DFT results

HSE06 with spin-orbit coupling run on ScAsS (P2₁/m) finished: band gap by HSE06 with spin-orbit coupling = 0.00 eV
HSE06 with spin-orbit coupling run on InSe₃ (P1) finished: band gap by HSE06 with spin-orbit coupling = 1.21 eV